First-principles data

binary-encounter-Bethe (BEB) theory on Hartree-Fock orbitals with an ωB97M-V threshold run on gaseous TaCl(OH), name: chloro(hydroxo)tantalum (remark: not checked against measurements; Hartree-Fock's electronic state may differ from DFT's; a ground state's spin is unsure) finished: Maxwellian electron-impact ionization rate coefficient at T_e = 2 eV = 6.9e-16 m³/s, Maxwellian electron-impact ionization rate coefficient at T_e = 3 eV = 4e-15 m³/s, Maxwellian electron-impact ionization rate coefficient at T_e = 5 eV = 2e-14 m³/s, Maxwellian electron-impact ionization rate coefficient at T_e = 10 eV = 8.5e-14 m³/s
binary-encounter-Bethe (BEB) theory on Hartree-Fock orbitals with an ωB97M-V threshold run on gaseous MoMe6, name: hexamethylmolybdenum (remark: not checked against measurements; Hartree-Fock's electronic state may differ from DFT's) finished: Maxwellian electron-impact ionization rate coefficient at T_e = 2 eV = 5.8e-16 m³/s, Maxwellian electron-impact ionization rate coefficient at T_e = 3 eV = 4.7e-15 m³/s, Maxwellian electron-impact ionization rate coefficient at T_e = 5 eV = 3.1e-14 m³/s, Maxwellian electron-impact ionization rate coefficient at T_e = 10 eV = 1.6e-13 m³/s
binary-encounter-Bethe (BEB) theory on Hartree-Fock orbitals with an ωB97M-V threshold run on gaseous SiMeCl, name: chloro(methyl)silicon (remark: not checked against measurements) finished: Maxwellian electron-impact ionization rate coefficient at T_e = 2 eV = 3.8e-16 m³/s, Maxwellian electron-impact ionization rate coefficient at T_e = 3 eV = 2.7e-15 m³/s, Maxwellian electron-impact ionization rate coefficient at T_e = 5 eV = 1.6e-14 m³/s, Maxwellian electron-impact ionization rate coefficient at T_e = 10 eV = 7.4e-14 m³/s
binary-encounter-Bethe (BEB) theory on Hartree-Fock orbitals with an ωB97M-V threshold run on gaseous MoOCl, name: chlorooxomolybdenum (remark: not checked against measurements; Hartree-Fock's electronic state may differ from DFT's) finished: Maxwellian electron-impact ionization rate coefficient at T_e = 2 eV = 2.5e-16 m³/s, Maxwellian electron-impact ionization rate coefficient at T_e = 3 eV = 1.9e-15 m³/s, Maxwellian electron-impact ionization rate coefficient at T_e = 5 eV = 1.2e-14 m³/s, Maxwellian electron-impact ionization rate coefficient at T_e = 10 eV = 6.1e-14 m³/s